Simulation summary

r2SCAN gives Fe7Ga3 in C2/m a density of states within about 0.2 eV of the Fermi level of 0.438 states/eV per atom, a spin polarisation near the Fermi level of -19.90 % and a largest spin moment on one atom of 2.667 μB.
rMS-RPBEl gives Y2P in #129 a density of states within about 0.2 eV of the Fermi level of 0.667 states/eV per atom.
optPBE-vdW gives SnZrSe4 in #10 (on the lattice of ZrTiSe4) a density of states within about 0.2 eV of the Fermi level of 0.232 states/eV per atom.
TM predicts that PbTi4SiN2 in #10 has a density of states within about 0.2 eV of the Fermi level of 0.544 states/eV per atom.
LDA gives Cu2AuGeTe4 in #121 (+1% biaxial strain in the (001) plane) a density of states within about 0.2 eV of the Fermi level of 0.488 states/eV per atom.
LDA gives ZnCu2W in #123 a density of states within about 0.2 eV of the Fermi level of 0.369 states/eV per atom.
r2SCAN predicts that PdNiSn2 in P21/m (at 6 GPa) has a density of states within about 0.2 eV of the Fermi level of 0.280 states/eV per atom.
r2SCAN predicts that NbNi2Sn in Fm-3m has a density of states within about 0.2 eV of the Fermi level of 0.512 states/eV per atom, a mean Fermi velocity of 4.267 10⁵ m/s, a shear modulus (Hill average) of 49.26 GPa, a Young's modulus (Hill average) of 135.9 GPa, an elastic constant C11 of 218.0 GPa and an elastic constant C12 of 173.5 GPa.
r2SCAN gives Al3CoW2 in #166 (-3% biaxial strain in the (0001) plane) a density of states within about 0.2 eV of the Fermi level of 0.273 states/eV per atom, an energy relative to the unstrained cell of 37.21 meV/atom and a mean in-plane stress, positive in tension of -15.37 GPa.
r2SCAN gives Sn2Ba in #191 a density of states within about 0.2 eV of the Fermi level of 0.492 states/eV per atom.
PBEsol gives ordered CaAl1.5Ga2.5 in #38 (+1% biaxial strain in the (010) plane) a density of states within about 0.2 eV of the Fermi level of 0.229 states/eV per atom, an energy relative to the unstrained cell of 1.376 meV/atom and a mean in-plane stress, positive in tension of 1.141 GPa.
PBEsol predicts that V3Nb3Ge2Si in P-62m (at 20 GPa) has a density of states within about 0.2 eV of the Fermi level of 1.055 states/eV per atom, a spin polarisation near the Fermi level of -11.20 % and a largest spin moment on one atom of 0.276 μB.
HISS gives RhScGe in #189 (+0.8% uniaxial strain along [11-20]) a density of states within about 0.2 eV of the Fermi level of 0.218 states/eV per atom, an energy relative to the unstrained cell of 0.795 meV/atom and a uniaxial stress, positive in tension of 1.889 GPa.
LDA predicts that LiGe2 in #166 (+3% uniaxial strain along [0001]) has a density of states within about 0.2 eV of the Fermi level of 0.337 states/eV per atom, a mean Fermi velocity of 7.644 10⁵ m/s, an energy relative to the unstrained cell of 2.389 meV/atom and a uniaxial stress, positive in tension of 1.411 GPa.
PBEsol predicts that Ag5Ti in #65 (on the lattice of MnAg5) has a density of states within about 0.2 eV of the Fermi level of 0.792 states/eV per atom, a spin polarisation near the Fermi level of 32.06 % and a largest spin moment on one atom of 0.764 μB.
HSE06 predicts that YCuO3 in R-3c (+1.6% biaxial strain in the (0001) plane, other dimensions held) has a density of states within about 0.2 eV of the Fermi level of 0.175 states/eV per atom, an energy relative to the unstrained cell of 7.727 meV/atom and a mean in-plane stress, positive in tension of 6.996 GPa.
r2SCAN predicts that In2ZnCuY in #107 (on the lattice of YCuZnAl2) has a density of states within about 0.2 eV of the Fermi level of 0.338 states/eV per atom.
r2SCAN gives Cu8Ge in I4/mmm (at 20 GPa) a density of states within about 0.2 eV of the Fermi level of 0.256 states/eV per atom.
HSE06 predicts that Ru2MoNb3 in #123 (-2% biaxial strain in the (001) plane) has a density of states within about 0.2 eV of the Fermi level of 0.396 states/eV per atom.
optB88-vdW predicts that W4Nb5 in P-3m1 has a density of states within about 0.2 eV of the Fermi level of 0.688 states/eV per atom.
HSE06 gives Cu5NiRh4 in #156 (-1% biaxial strain in the (0001) plane) a density of states within about 0.2 eV of the Fermi level of 0.415 states/eV per atom, a spin polarisation near the Fermi level of -9.68 % and a largest spin moment on one atom of 1.168 μB.
LDA predicts that Cu3Cd4 in #139 has a density of states within about 0.2 eV of the Fermi level of 0.259 states/eV per atom.
PBEsol gives CV2 in P-3m1 (+2.4% uniaxial strain along [0001], other dimensions held) a density of states within about 0.2 eV of the Fermi level of 0.513 states/eV per atom, a mean Fermi velocity of 2.065 10⁵ m/s, an energy relative to the unstrained cell of 8.472 meV/atom and a uniaxial stress, positive in tension of 10.46 GPa.
rev-vdW-DF2 gives Ta5ZrC4 in #156 a density of states within about 0.2 eV of the Fermi level of 0.571 states/eV per atom.